Calculated properties

When 2H-MoS2 (P63/mmc) with Br on 6.25% of the S sites (2.3×10²¹ cm⁻³) (bulk layered crystal, periodic array of neutral dopants, at the undoped r2SCAN+rVV10 lattice, no spin-orbit coupling) is calculated with r2SCAN on r2SCAN+rVV10 geometries (remark: not checked against measurements; its carriers are neither clearly free nor bound), the root-mean-square matrix element for electron scattering by dopants, multiplied by the cell volume, at wavevector transfer 1.14 Å⁻¹ and 0.02 eV from the band edge is 38 eV Å³.

When 4H-SiC (space group P6₃mc) with 0.781% of the C atoms replaced by P (3.8×10²⁰ cm⁻³) (periodic supercell, dopant charge state q = 0, k site next to 4 Si, undoped r2SCAN cell parameters, site point group 3m, SOC not included) is calculated with TASK on r2SCAN geometries (remark: not checked against measurements; another form is close in energy, and other methods may prefer it), the root-mean-square matrix element for electron scattering by dopants, multiplied by the cell volume, at wavevector transfer 1.18 Å⁻¹ and 0.00 eV from the band edge is 67 eV Å³.

When SnO₂ (tetragonal, P42/mnm) with 3.12% Si occupancy of the Sn site (8.6×10²⁰ cm⁻³) (periodic dopants in charge state q = 0, undoped lattice parameters from r2SCAN, w/o SOC) is calculated with HSE06 on r2SCAN geometries (remark: not checked against measurements), the root-mean-square matrix element for electron scattering by dopants, multiplied by the cell volume, at wavevector transfer 0.66 Å⁻¹ and 1.28 eV from the band edge is 27 eV Å³.

When Si3Ge (P-4m2) with Sb on 12.5% of the Ge sites (1.5×10²¹ cm⁻³) (ordered alloy, periodic array of neutral dopants, at the undoped r2SCAN lattice, no spin-orbit coupling) is calculated with TASK on r2SCAN geometries (remark: not checked against measurements), the root-mean-square matrix element for electron scattering by dopants, multiplied by the cell volume, at wavevector transfer 1.14 Å⁻¹ and 0.20 eV from the band edge is 67 eV Å³.

We ran HSE06 on r2SCAN geometries on Bi-doped SiGe (F-43m, 8.7×10²⁰ cm⁻³, 3.7% of Ge sites substituted) (ordered alloy, neutral dopants in a periodic supercell, undoped r2SCAN lattice parameters, without SOC) (remark: not checked against measurements) and found that its root-mean-square matrix element for electron scattering by dopants, multiplied by the cell volume, at wavevector transfer 1.07 Å⁻¹ and 0.12 eV from the band edge is 53 eV Å³.

When rhombohedral (R3m) InGaZnO₄ in which 6.25% of the Zn is replaced by Hf ([Hf] = 7.7×10²⁰ cm⁻³) (Ga and Zn ordered into separate layers, periodic impurities in the neutral charge state, lattice vectors from r2SCAN before doping, SOC off) is calculated with TASK on r2SCAN geometries (remark: not checked against measurements), the root-mean-square matrix element for electron scattering by dopants, multiplied by the cell volume, at wavevector transfer 0.60 Å⁻¹ and 1.09 eV from the band edge is 23 eV Å³.

When ZnO (P63mc) with Ti on 2.08% of the Zn sites (8.8×10²⁰ cm⁻³) (periodic array of neutral dopants, at the undoped r2SCAN lattice, no spin-orbit coupling) is calculated with TASK on r2SCAN geometries (remark: not checked against measurements), the root-mean-square matrix element for electron scattering by dopants, multiplied by the cell volume, at wavevector transfer 0.60 Å⁻¹ and 1.05 eV from the band edge is 34 eV Å³.

When the P-4m2 phase of Si₃Ge with bismuth substituted for 2.08% of its germanium atoms (2.5×10²⁰ dopants per cm³) (ordered alloy, neutral dopants in a periodic supercell, undoped r2SCAN lattice parameters, without SOC) is calculated with DFT-r2SCAN (remark: not checked against measurements), the root-mean-square matrix element for electron scattering by dopants, multiplied by the cell volume, at wavevector transfer 0.38 Å⁻¹ and 0.18 eV from the band edge is 82 eV Å³.

We ran DFT-r2SCAN on InGaZnO₄:Se (R3m, 6.25% substitution on the O site, [Se] = 3.1×10²¹ cm⁻³) (crystal with Ga and Zn in separate layers, periodic array of neutral dopants, site beside 1 Ga and 3 Zn, at the undoped r2SCAN lattice, site symmetry 3m, no spin-orbit coupling) (remark: not checked against measurements; another form is close in energy, and other methods may prefer it) and found that its root-mean-square matrix element for electron scattering by dopants, multiplied by the cell volume, at wavevector transfer 1.12 Å⁻¹ and 2.69 eV from the band edge is 51 eV Å³.

We ran DFT-r2SCAN on InGaZnO₄:Sr (R3m, 25% substitution on the Zn site, [Sr] = 3.1×10²¹ cm⁻³) (Ga and Zn ordered into separate layers, periodic impurities in the neutral charge state, lattice vectors from r2SCAN before doping, SOC off) (remark: not checked against measurements) and found that its root-mean-square matrix element for electron scattering by dopants, multiplied by the cell volume, at wavevector transfer 1.12 Å⁻¹ and 2.69 eV from the band edge is 41 eV Å³.

When InAs (F-43m) with Ga on 6.25% of the In sites (1.1×10²¹ cm⁻³) (periodic array of neutral dopants, at the undoped r2SCAN+rVV10 lattice, no spin-orbit coupling) is calculated with LAK on r2SCAN geometries (remark: not checked against measurements), the root-mean-square matrix element for electron scattering by dopants, multiplied by the cell volume, at wavevector transfer 1.03 Å⁻¹ and 1.19 eV from the band edge is 33 eV Å³.

When beta-Ga₂O₃ (C2/m) containing 3.2×10²¹ aluminum atoms per cubic centimeter in place of 8.33% of its gallium atoms (neutral dopants periodically arranged on Cs sites with 6-fold oxygen coordination, undoped lattice constants from r2SCAN, SOC omitted) is calculated with TASK on r2SCAN geometries (remark: not checked against measurements; another form is close in energy, and other methods may prefer it), the root-mean-square matrix element for electron scattering by dopants, multiplied by the cell volume, at wavevector transfer 0.87 Å⁻¹ and 1.74 eV from the band edge is 24 eV Å³.

When InP (F-43m) with Si on 6.25% of the In sites (1.2×10²¹ cm⁻³) (periodic array of neutral dopants, at the undoped r2SCAN+rVV10 lattice, no spin-orbit coupling) is calculated with HSE06 on r2SCAN geometries (remark: not checked against measurements), the root-mean-square matrix element for electron scattering by dopants, multiplied by the cell volume, at wavevector transfer 1.07 Å⁻¹ and 0.81 eV from the band edge is 54 eV Å³.

When beta-Ga₂O₃ (C2/m) containing 1.6×10²¹ molybdenum atoms per cubic centimeter in place of 4.17% of its gallium atoms (periodic neutral impurity centers, 6 O in the first coordination shell, pristine r2SCAN lattice vectors, non-SOC calculation) is calculated with DFT-r2SCAN (remark: not checked against measurements), the root-mean-square matrix element for electron scattering by dopants, multiplied by the cell volume, at wavevector transfer 0.67 Å⁻¹ and 1.21 eV from the band edge is 47 eV Å³.

When Ge (Fd-3m) with P on 1.56% of the Ge sites (6.8×10²⁰ cm⁻³) (periodic array of neutral dopants, at the undoped r2SCAN lattice, no spin-orbit coupling, conduction band edge taken at L) is calculated with LAK on r2SCAN geometries (remark: not checked against measurements), the root-mean-square matrix element for electron scattering by dopants, multiplied by the cell volume, at wavevector transfer 0.96 Å⁻¹ and 0.02 eV from the band edge is 110 eV Å³.

When Si3Ge (P-4m2) with Te on 6.25% of the Ge sites (7.5×10²⁰ cm⁻³) (ordered alloy, periodic array of neutral dopants, at the undoped r2SCAN lattice, no spin-orbit coupling) is calculated with LAK on r2SCAN geometries (remark: not checked against measurements), the root-mean-square matrix element for electron scattering by dopants, multiplied by the cell volume, at wavevector transfer 0.57 Å⁻¹ and 0.21 eV from the band edge is 49 eV Å³.